When a neutral As vacancy (VAs) in Pb₂Pd₃As (R-3m) (supercell size: 24 atoms) is calculated with r²SCAN+rVV10, the density of states within about 0.4 eV of the Fermi energy is 0.433 states/eV per atom.